With PBE, we obtain for a (1 1 0) slab of AlIn6 (C2/m) (9.6 Å film) a calculated E_gap of 0.0 eV.